Calculated properties

r²SCAN run on CaCu2S4Sn (I-42m, no. 121) finished: electronic permittivity = 7.09, ionic permittivity = 2.74, refractive index = 2.66, birefringence = 0.068, reflectance below the gap = 0.206, electronic polarisability = 28.4 Å³ per formula unit